Calculated properties

Calculations on interstitial H in amorphous In-W-Zn oxide (In:W:Zn = 3:1:2) (charge +1, as a hydroxyl whose O is bonded to Zn at 1.97 Å, In at 2.11 Å, with the next O 2.01 Å from H) with r2SCAN meta-GGA (remark: a learned potential made the glass; this method's wavenumbers just missed their lab check) yield a harmonic O–H stretch wavenumber of 3633 cm⁻¹, a d_O-H of 0.970 Å and a Bader charge on H of 0.60 e.

Calculations on interstitial H in non-crystalline In-Ta oxide of metal ratio In:Ta = 5:1 (charge -1, hydroxyl O bonded to In at 2.10 and 2.10 Å, next O at 1.82 Å from H) with r2SCAN meta-GGA (remark: a learned potential made the glass; this method's wavenumbers just missed their lab check) yield a harmonic O–H stretch wavenumber of 3301 cm⁻¹, a d_O-H of 0.985 Å and a Bader charge on H of 0.63 e.